Simulation summary

Q: What does vdW-DF2 give for OH adsorbate on the clean (100) surface of nickel (non-dissociative adsorption, θ = 1.04 nm⁻²)?
A: The shortest bond from adsorbate O to surface Ni is 2.17 angstrom.